Simulation summary

r²SCAN run on GdFe2Si2 in I4/mmm, neutral Fe vacancy, Fe-rich finished: formation energy E_f = 1.78 eV
r²SCAN run on trigonal MgZnSeS in P3m1, #156, neutral vacancy on the zinc sublattice, Zn-rich finished: formation energy E_f = 4.23 eV
r²SCAN run on cubic Ca3HoPd4 in Im-3m, #229, neutral vacancy on the calcium sublattice, Ca-rich finished: formation energy E_f = 2.39 eV
r²SCAN run on tetragonal ZnSnBi2 in I-42d, #122, neutral vacancy on the zinc sublattice, Zn-rich finished: formation energy E_f = 0.54 eV